Simulation summary

Task: estimate the r2SCAN+rVV10 result for initially bare tetragonal SrTiO3(001), SrO-ended, after replacing 0.8 O per nm² by S (1.21 nm² cell) (remark: from a provisional projection).
Answer: mean S-Ti ICOHP (added S bonded to 4 Sr and 1 Ti) -1.64 eV, mean S-Ti bond order ICOBI (added S bonded to 4 Sr and 1 Ti) 0.35, mean S-Sr ICOHP (added S bonded to 4 Sr and 1 Ti) -1.13 eV and mean S-Sr bond order ICOBI (added S bonded to 4 Sr and 1 Ti) 0.19